Computed values

With r2SCAN meta-GGA, we obtain for Cr₂ScYO₈(100) [I4̄m2, tetragonal] (10.4-Å-thick slab) a mean distance to the nearest neighbour of 1.758 Å, a distance between the film's outermost nuclei of 9.991 Å and a shortest distance between two atoms of 1.592 Å.

Calculations on In₂AuPd₂(100) [P4/mbm, tetragonal] (3.7-Å-thick slab) with r2SCAN meta-GGA yield a mean distance to the nearest neighbour of 2.725 Å, a distance between the film's outermost nuclei of 2.659 Å and a shortest distance between two atoms of 2.718 Å.

With r2SCAN+rVV10, we obtain for a nanosheet of WSeTe [Pmmn, orthorhombic] (1-layer) a mean distance to the nearest neighbour of 2.592 Å, a height between the outermost atoms of 3.641 Å, a lattice constant a of 3.419 Å and a lattice constant b of 5.909 Å.

With r2SCAN meta-GGA, we obtain for HgCu₂SiS₂Se₂(110) [Fmm2, orthorhombic] (13.9-Å-thick slab) a mean distance to the nearest neighbour of 2.279 Å, a distance between the film's outermost nuclei of 13.70 Å and a shortest distance between two atoms of 2.051 Å.

Calculations on a (11-20) film of Ir2CoAl (about 8 Å thick, with Ag for the outermost Al) with DFT (PBEsol) yield a mean distance to the nearest neighbour of 2.452 Å, a height between the outermost atoms of 7.293 Å and a distance from a replaced site to the nearest atom of the rest of the film of 2.617 Å.

Calculations on FeNb₈(010) [Fmmm, orthorhombic] (14.5-Å-thick slab) with r2SCAN meta-GGA yield a mean distance to the nearest neighbour of 2.647 Å, a distance between the film's outermost nuclei of 13.12 Å and a shortest distance between two atoms of 2.372 Å.

Calculations on the (110) surface of IrNi3 [P4/mmm] (7.3 Å film) with r2SCAN meta-GGA yield a mean distance to the nearest neighbour of 2.418 Å, a distance between the film's outermost nuclei of 5.570 Å and a shortest distance between two atoms of 2.377 Å.

Calculations on CuCo₂Ti₃(101̄0) [P3̄m1, trigonal] (7.2-Å-thick slab) with DFT (PBEsol) yield a mean distance to the nearest neighbour of 2.347 Å, a distance between the film's outermost nuclei of 5.799 Å and a shortest distance between two atoms of 2.207 Å.

Calculations on a sheet of Ga4TeSeS2 with r2SCAN meta-GGA yield a mean distance to the nearest neighbour of 2.398 Å, a height between the outermost atoms of 4.999 Å, a lattice constant a of 3.767 Å, a lattice constant b of 6.484 Å, a mean distance from Se to its 3 nearest neighbours of 2.475 Å and a mean distance from Te to its 3 nearest neighbours of 2.619 Å.

Calculations on AlBN₂(112̄0) [R3m, rhombohedral] (8.5-Å-thick slab) with HSE06 hybrid DFT yield a mean distance to the nearest neighbour of 1.589 Å, a distance between the film's outermost nuclei of 7.390 Å and a shortest distance between two atoms of 1.453 Å.

Calculations on Ga₅CuTi₄(110) [P4/m, tetragonal] (17.5-Å-thick slab) with r2SCAN meta-GGA yield a mean distance to the nearest neighbour of 2.646 Å, a distance between the film's outermost nuclei of 16.40 Å and a shortest distance between two atoms of 2.426 Å.

Calculations on the (111) surface of HoIn3 [Pm-3m] (5.3 Å film) with DFT (PBEsol) yield a mean distance to the nearest neighbour of 3.041 Å, a distance between the film's outermost nuclei of 2.795 Å and a shortest distance between two atoms of 3.018 Å.

Calculations on a (110) slab of Pt₂YCa (about 10 Å thick, orientation given in the ordered crystal's axes, with barium in place of the outermost calcium) with DFT (PBEsol) yield a mean distance to the nearest neighbour of 2.808 Å, a height between the outermost atoms of 9.826 Å and a distance from a replaced site to the nearest atom of the rest of the film of 3.030 Å.

Calculations on IrY₃(010) [Pnma, orthorhombic] (9.2-Å-thick slab) with r2SCAN meta-GGA yield a mean distance to the nearest neighbour of 2.803 Å, a distance between the film's outermost nuclei of 7.741 Å and a shortest distance between two atoms of 2.771 Å.

Calculations on Sr₂RaS₃(101̄0) [P3̄m1, trigonal] (11.3-Å-thick slab) with HSE06 hybrid DFT yield a mean distance to the nearest neighbour of 2.875 Å, a distance between the film's outermost nuclei of 9.850 Å and a shortest distance between two atoms of 2.733 Å.

With r2SCAN+rVV10, we obtain for a sheet of FeGeOSe [Pca21] (1 layer) (remark: not the ground state) a mean distance to the nearest neighbour of 2.097 Å, a height between the outermost atoms of 5.609 Å, a lattice constant a of 5.739 Å and a lattice constant b of 5.768 Å.

With r2SCAN meta-GGA, we obtain for PbCdCa(101̄0) [P6̄2m, hexagonal] (20.0-Å-thick slab) a mean distance to the nearest neighbour of 3.088 Å, a distance between the film's outermost nuclei of 18.91 Å and a shortest distance between two atoms of 2.960 Å.

Calculations on a (101̄0) slab of NiCo₅Fe₆ (roughly 10 Å in thickness, a {211} face of the cubic parent, outermost iron substituted with platinum) with DFT (PBEsol) yield a mean distance to the nearest neighbour of 2.363 Å, a height between the outermost atoms of 9.295 Å and a distance from a replaced site to the nearest atom of the rest of the film of 2.427 Å.

With DFT (PBEsol), we obtain for NiCoGeSi(110) [Pmm2, orthorhombic] (8.9-Å-thick slab) a mean distance to the nearest neighbour of 2.316 Å, a distance between the film's outermost nuclei of 7.090 Å and a shortest distance between two atoms of 2.267 Å.

Calculations on Ta₂Mn₂O₇(010) [C2/m, monoclinic] (8.9-Å-thick slab) with HSE06 hybrid DFT (remark: not the ground state) yield a mean distance to the nearest neighbour of 1.892 Å, a distance between the film's outermost nuclei of 7.741 Å and a shortest distance between two atoms of 1.830 Å.

With r2SCAN+D3(BJ), we obtain for a sheet of TaNi2Te3 [P21/m] (1 layer) a mean distance to the nearest neighbour of 2.529 Å, a height between the outermost atoms of 3.889 Å, a lattice constant a of 3.671 Å and a lattice constant b of 10.65 Å.

Calculations on Ir₂LaGeSi(100) [I4mm, tetragonal] (8.3-Å-thick slab) with r2SCAN meta-GGA yield a mean distance to the nearest neighbour of 2.503 Å, a distance between the film's outermost nuclei of 6.809 Å and a shortest distance between two atoms of 2.285 Å.

With r2SCAN+D3(BJ), we obtain for a nanosheet of LaAt₃ [Cmcm, orthorhombic] (2L) a mean distance to the nearest neighbour of 3.343 Å, a height between the outermost atoms of 12.37 Å and a mean spacing of the layers of 7.334 Å.

Calculations on a nanosheet of ordered Hf₀.₆Ti₀.₄Se₁.₆Te₀.₄ [Cm, monoclinic] (2L) with r2SCAN+D3(BJ) yield a mean distance to the nearest neighbour of 2.623 Å, a height between the outermost atoms of 9.889 Å and a mean spacing of the layers of 6.359 Å.